crystal, space group, case, method, remark, calculated band gap [eV], experiment
AgAu, No. 51, "(100) slab, 11.9 Å film", HSE06, -, 0.00, -
RhAl3, P63/mmc, "(11-20) surface, 6.4 Å film", PBEsol, -, 0.00, -
PSr2, No. 227, "(001) slab, 9.3 Å film", r²SCAN, -, 0.00, -
CdMgS3Zn, No. 44, "(010) slab, 7.9 Å film", MS2, -, 2.59, -
AlCdCl4, No. 2, -, sX-LDA, -, 3.29, -
Pd7Sc3, No. 12, "(100) slab, 21.1 Å film", r2SCAN+SOC, -, 0.00, -
YCoRuGe2, I-4m2, "(100) surface, 10.1 Å film", HSE06, -, 0.00, -
Ag2GeK2Se4, No. 70, "(010) slab, 6.8 Å film", HSE06, -, 2.56, bulk Ag2GeK2Se4 (orthorhombic): band gap 2.0 eV
C2CoLa, No. 9, -, SCAN, doubtful: so small a gap may close between the k-points, 0.03, -
BeCsF3, No. 19, "(001) slab, 12.9 Å film", HISS+SOC, -, 9.13, -
GeILa, No. 164, "two-dimensional structure, 2 layers", HSE06+D3(BJ), -, 0.00, -
AlNbTiW, No. 99, "(110) slab, 6.9 Å film", HSE06, -, 0.00, -
Rb2GeBr2I2, I4/mmm, "(100) surface, 13.6 Å film", HSE06, -, 2.07, -
BaGe2PdSi, No. 107, "(100) slab, 6.8 Å film", HSE06, -, 0.00, -
Ru4CoAl5, P4/mmm, "(110) surface, 4.2 Å film", r²SCAN, -, 0.00, -
Au6Bi2Ge, No. 164, "(0001) slab, 12.3 Å film", r²SCAN, -, 0.00, -
Fe4Ga4HfIr4Ti2Zr, No. 121, -, PBEsol, -, 0.00, -
CuZn6Zr2, No. 164, "(0001) slab, 11.0 Å film", r²SCAN, -, 0.00, -
BCuSc, No. 63, "(100) slab, 6.8 Å film", HSE06, -, 0.00, -
Sc4Zn, I4/mmm, "(101) surface, 12.7 Å film", HSE06, -, 0.00, -
laurionite-type HIOSr, -, "(010) slab, 6.3 Å film", r²SCAN, -, 3.79, -
AgCrTi2, No. 123, -, MS0, -, 0.00, -
Ag7In6, No. 166, "(10-11) slab, 14.4 Å film", HSE12, -, 0.00, -
NbMo2, I4/mmm, "(110) surface, 11.2 Å film", HSE06, -, 0.00, -